Computed values

Formula & Case & Functional & Remark & Result \\
\hline
Si(100)-(2×1):Cl with Cl–Si–Si–Cl dimers & C atom (bonded to 3 H and N; one of 2 alike) of intact adsorbed 1,3-dimethylimidazol-2-ylidene, θ = 0.85 nm⁻² & HSE06 ΔSCF on r²SCAN+rVV10 geometries & a bond of the surface opens & E_B(C 1s) (adsorbate-free surface E_vac = 0, calibrated to one experimental line) 291.43 eV \\
monoclinic HfO2(-111) hydroxylated to 2.3 bridged and 2.3 terminal OH groups/nm² & C atom (bonded to 3 H and C) of intact adsorbed BuNH2, θ = 0.76 nm⁻² & r²SCAN ΔSCF on r²SCAN+rVV10 geometries & its lab check passed, but had no case like this & E_B(C 1s) (adsorbate-free surface E_vac = 0, calibrated to one experimental line) 290.13 eV \\
uncovered (110) face of tungsten & C atom (in C2H6N; bonded to 3 H and N; one of 2 alike) of the adsorbed product of the step Hf(NMe2)4 → Hf(NMe2)3* + NMe2*, θ = 0.88 nm⁻² & r²SCAN ΔSCF on r²SCAN+rVV10 geometries & its lab check passed, but had no case like this; the product may have lower forms & C 1s core-level binding energy (CLBE, Fermi-level reference, aligned to one measured peak) 285.36 eV \\
clean amorphous InGaZnO4 & C atom (bonded to O and W, and to O of the surface) of intact adsorbed W(CO)6, θ = 0.86 nm⁻² & PBEsol ΔSCF on r²SCAN+rVV10 geometries & its lab check passed, but had no case like this; one small patch, and a learned potential made the glass; a bond of the surface opens; less sure, as electrons probably drifted into a level that the hole pulls down & E_B(C 1s) (adsorbate-free surface E_vac = 0, calibrated to one experimental line) 293.55 eV \\
Mo(110)-(2×1) with 0.5 ML of O in threefold hollow sites & C atom (in CH3; bonded to 3 H, and to 3 Mo of the surface) of reacted InMe3 (split into CH3In (on Mo) and 2 × CH3 (on Mo)), θ = 0.89 nm⁻² & PBEsol ΔSCF on r²SCAN+rVV10 geometries & its lab check passed, but had no case like this; other products may be lower & C 1s core-level binding energy (CLBE, Fermi-level reference, aligned to one measured peak) 284.09 eV \\
β-Si3N4(0001) with 6.0 F and 6.0 NH per nm² & C atom (in CH3; bonded to 3 H, and to Si of the surface) of reacted AlMe3 (split into C2H6AlF (with F from the slab, with no bond to the surface) and CH3 (on Si)), θ = 0.67 nm⁻² & PBEsol ΔSCF on r²SCAN+rVV10 geometries & its lab check passed, but had no case like this; other products may be lower & E_B(C 1s) (adsorbate-free surface E_vac = 0, calibrated to one experimental line) 289.79 eV \\
Si0.5Ge0.5(100)-(2×1), with one H on each dimer atom & C atom (in CH3O2; bonded to 2 H and 2 O) of reacted HCOOH (turned into CH3O2 (with H from the slab, on Si)), coverage 0.82 per nm² & HSE06 ΔSCF on r²SCAN+rVV10 geometries & one random arrangement of the alloy; other products may be lower & E_B(C 1s) (adsorbate-free surface E_vac = 0, calibrated to one experimental line) 292.55 eV \\
TiN(111) with a complete O monolayer at the would-be N positions and 1/3 ML of H bound to O & C atom (in C7H18NSi, which has no bond to the surface; bonded to 3 H and Si; C-Si 1.87 Å) of reacted trimethyl(pyrrolidino)silane (turned into C7H18NSi (with H from the slab, with no bond to the surface)), θ = 1.08 nm⁻² & PBEsol ΔSCF on r²SCAN+rVV10 geometries & its lab check passed, but had no case like this; an idealized termination; other products may be lower; a charge-transfer final state, so the main line may lie higher & C 1s core-level binding energy (CLBE, Fermi-level reference, aligned to one measured peak) 286.15 eV \\
gaseous 1,3-diisopropyltriazene (Htriaz) & C atom (bonded to H, N and 2 C; C-N 1.47 Å, C-C 1.52 Å), in the isolated-molecule limit & r²SCAN ΔSCF on r²SCAN+rVV10 geometries & - & C 1s binding energy (referenced to the vacuum level, calibrated to one measured line) 290.94 eV; ΔBE(C 1s) vs. gas-phase CH4 (reference C bonded to 4 H) 0.10 eV; C 1s CLS in the initial-state approximation, relative to C bonded to 4 H in an isolated CH4 molecule 1.22 eV; C 1s final-state shift (screening part only) vs. C bonded to 4 H in CH4(g) -1.12 eV \\
NH2/NH3-terminated AlN(0001) (3:1, one adsorbate on each top Al atom) & C atom (in C5HF6O2, which has no bond to the surface; bonded to 3 F and C; one of 2 alike) of reacted hexafluoroacetylacetone (enol) (split into C5HF6O2 (with no bond to the surface) and H (on N)), θ = 1.00 nm⁻² & HSE06 ΔSCF on r²SCAN+rVV10 geometries & its lab check passed, but had no case like this; the slab has an unscreened polarization field; the slab's own field lowers the top's lines by roughly 0.55 eV against the substrate's; other products may be lower & E_B(C 1s) (adsorbate-free surface E_vac = 0, calibrated to one experimental line) 296.13 eV \\
hydroxylated α-cristobalite SiO2(101) (single silanols, 4.9 OH/nm²) & C atom (in C10H24N3W; bonded to 3 H and C; one of 6 alike) of the adsorbed product of the step O-H* + W(NtBu)2(NMe2)2 → O-W(NtBu)2(NMe2)* + HNMe2, θ = 0.61 nm⁻² & PBEsol ΔSCF on r²SCAN+rVV10 geometries & its lab check passed, but had no case like this; the product may have lower forms & E_B(C 1s) (adsorbate-free surface E_vac = 0, calibrated to one experimental line) 289.85 eV \\
gaseous triethylarsine (AsEt3) & C atom (bonded to 3 H and C; one of 3 alike), isolated molecule & RPBE ΔSCF on r²SCAN+rVV10 geometries & its lab check passed, but lacked some of these elements & C 1s binding energy (referenced to the vacuum level, calibrated to one measured line) 290.41 eV; ΔBE(C 1s) vs. gas-phase CH4 (reference C bonded to 4 H) -0.43 eV \\
bare RuAl (110) substrate & C atom (bonded to 2 H, C and Ru; one of 2 alike) of intact adsorbed tricarbonyl(2,3-dimethylbutadiene)ruthenium, θ = 1.00 nm⁻² & RPBE ΔSCF on r²SCAN+rVV10 geometries & its lab check passed, but had no case like this; at best metastable, as a reacted form is lower & C 1s core-level binding energy (CLBE, Fermi-level reference, aligned to one measured peak) 283.73 eV \\
uncovered (0001) face of cobalt & C atom (in C7H10Pt; bonded to 3 H and C) of reacted Pt(MeCp)Me3 (split into C7H10Pt (on Co) and 2 × CH3 (on Co)), θ = 1.19 nm⁻² & PBEsol ΔSCF on r²SCAN+rVV10 geometries & its lab check passed, but had no case like this; other products may be lower; the hole is probably overscreened in this small cell; a charge-transfer final state, so the main line may lie higher & C 1s core-level binding energy (CLBE, Fermi-level reference, aligned to one measured peak) 285.18 eV \\
bare MgO(100) & C atom (bonded to H and 2 O, and to O of the surface) of intact adsorbed HCOOH, coverage 0.71 per nm² & PBEsol ΔSCF on r²SCAN+rVV10 geometries & at best metastable, as a reacted form is lower & E_B(C 1s) (adsorbate-free surface E_vac = 0, calibrated to one experimental line) 293.12 eV \\
gaseous (allyl)(cyclopentadienyl)palladium (PdCp(allyl)) & C atom (bonded to 2 H, C and Pd; one of 2 alike), in the isolated-molecule limit & PBEsol ΔSCF on r²SCAN+rVV10 geometries & its lab check passed, but lacked some of these elements & C 1s binding energy (referenced to the vacuum level, calibrated to one measured line) 290.06 eV; ΔBE(C 1s) vs. gas-phase CH4 (reference C bonded to 4 H) -0.78 eV \\